Computed values

r2SCAN meta-GGA run on Ge1 Pt1 Zn1 (F-43m, cubic) finished: theoretical density = 10.67 g/cm^3, formation energy ΔEcp relative to the most competing phases = 29 meV per atom, crystal binding energy relative to isolated atoms = 4.06 eV/atom, density of states at the Fermi level = 0.40 per eV per atom
r2SCAN meta-GGA run on Cl2 Nb1 Se2 (C2/m, monoclinic) finished: theoretical density = 4.28 g/cm^3, formation energy ΔEcp relative to the most competing phases = 2 meV per atom, crystal binding energy relative to isolated atoms = 3.94 eV/atom
r2SCAN meta-GGA run on Bi1 Cd1 H1 Sr1 (P-3m1, trigonal) finished: theoretical density = 6.67 g/cm^3, formation energy ΔEcp relative to the most competing phases = 14 meV per atom, crystal binding energy relative to isolated atoms = 2.42 eV/atom
r2SCAN meta-GGA run on Cu2 Li1 Si1 (Fm-3m, cubic) finished: theoretical density = 5.81 g/cm^3, crystal binding energy relative to isolated atoms = 3.72 eV/atom, density of states at the Fermi level = 0.216 per eV per atom